Se2S (space group C2) by revPBE+D3(BJ) => energy of mixing from Se and S in the P3221 structure 24.96 meV/atom
Se5S4 (space group P1) by PBE+D3(BJ) (remark: doubtful: the cell and its end members may not have kept one structure) => energy of mixing from Se and S in the P3221 structure 32.80 meV/atom